Calculated properties

Formula, Symmetry, Case, Theory, Remark, Result
EuSrO2, P2/m, +3.6% uniaxial strain along [001], DFT-LDA, -, DOS within ~0.4 eV of E_F 0.608 states/eV per atom; spin polarisation in the vicinity of the Fermi level 78.54 %; highest spin moment of any atom 6.705 μ_B
TiHf2NbO8, "Pmmm, no. 47", ε_biax = -1.2% in the (100) plane, DFT (PBEsol), doubtful, DOS within ~0.4 eV of E_F 0.295 states/eV per atom; spin polarisation in the vicinity of the Fermi level 27.35 %
Ta2Pt2SSe7, "Pm, no. 6", -, optB88-vdW, -, DOS within ~0.4 eV of E_F 0.359 states/eV per atom
Nb2P5, "Pnma, no. 62", ε_biax = -1% in the (001) plane, DFT (PBE), -, DOS within ~0.4 eV of E_F 0.361 states/eV per atom; strain energy per atom 3.184 meV atom⁻¹; avg. in-plane stress (+ = tension) -3.156 GPa
CrNbSe2O10, "P4, no. 75", -, DFT (PBE), -, DOS within ~0.4 eV of E_F 0.268 states/eV per atom; spin polarisation in the vicinity of the Fermi level 16.89 %; highest spin moment of any atom 1.807 μ_B
Si3C2Ge, P3m1, at 0.5 GPa, rev-vdW-DF2, -, DOS within ~0.4 eV of E_F 0.242 states/eV per atom
W3ReS8, "P-6m2, no. 187", under an applied pressure of 1.5 GPa, RPBE, -, DOS within ~0.4 eV of E_F 0.244 states/eV per atom
Hf3Nb3CN5, "P4mm, no. 99", -, AM05, -, DOS within ~0.4 eV of E_F 0.366 states/eV per atom